the reaction CHCHCHC* + O* → CCHCHC* + OH* on Ru(0001) was studied in harmonic transition-state theory on RPBE//rev-vdW-DF2, where its base-10 logarithm of the per-site forward rate constant in s⁻¹ at 200 °C and unit coverages equals -1.5, its base-10 logarithm of the per-site forward rate constant in s⁻¹ at 300 °C and unit coverages equals 1.1, its base-10 logarithm of the per-site forward rate constant in s⁻¹ at 400 °C and unit coverages equals 2.9 and its log10 k_b (s⁻¹ per site, unit coverages) at 300 °C equals 4.5.